Crystal  Symmetry  Case  Functional  Remark  Result
H8N2ClF  F-43m  at 2.5 GPa  DFT-PBEsol  doubtful: two programs disagree under PBEsol  hole conductivity effective mass (directional harmonic mean) 1.406 m_e
C1 K2 N2  C2/m  -  DFT-r2SCAN  doubtful  hole conductivity effective mass (directional harmonic mean) 3.292 m_e
C4H10Se  P2_1  external pressure of 3 GPa  r2SCAN+D3(BJ)  -  hole conductivity effective mass (directional harmonic mean) 3.007 m_e
Al1 Rb1 S2  Immm  -  TASK  -  hole conductivity effective mass (directional harmonic mean) 1.519 m_e; median optical transition energy 9.387 eV
F4 Ge1 Ni1  C2/c  -  DFT-HSE06  -  hole conductivity effective mass (directional harmonic mean) 2.744 m_e; maximum local spin moment 1.790 Bohr magnetons
Pb4SSeTe2  Fmmm  -  HLE16  -  hole conductivity effective mass (directional harmonic mean) 0.190 m_e
Ag1 H5 Mg2  Cmcm  -  DFT-r2SCAN  -  hole conductivity effective mass (directional harmonic mean) 0.521 m_e
calcite-type CdCO3  -  -  DFT-PBEsol  -  hole conductivity effective mass (directional harmonic mean) 1.642 m_e
C16H8Br2N2O2  P2_1/c  -  rVV10  -  hole conductivity effective mass (directional harmonic mean) 4.287 m_e
wurtzite MgTe  P6_3mc  -  DFT-PBEsol  -  hole conductivity effective mass (directional harmonic mean) 0.443 m_e
Br6 Cs2 Th1  Fm-3m  -  HLE16  doubtful  hole conductivity effective mass (directional harmonic mean) 2.677 m_e
Cd2 Hg1 S2 Te1  Imm2  -  DFT-r2SCAN  doubtful  hole conductivity effective mass (directional harmonic mean) 0.189 m_e
Al2 S11 Si4  P-1  -  r2SCAN+D3(BJ)  -  hole conductivity effective mass (directional harmonic mean) 1.836 m_e
Al3 As2 Ga1 N1 P1  Cm  -  DFT (LDA)  doubtful  hole conductivity effective mass (directional harmonic mean) 0.259 m_e
Ba2 La2 O5  P2_1/c  (001) in-plane biaxial strain of +0.75%  DFT-r2SCAN  doubtful  hole conductivity effective mass (directional harmonic mean) 4.081 m_e
SrO2  C2/c  +2.25% shear strain between [010] and [001]  DFT-PBEsol  doubtful: the differences between the cells may be largely numerical noise or rounding  hole conductivity effective mass (directional harmonic mean) 1.641 m_e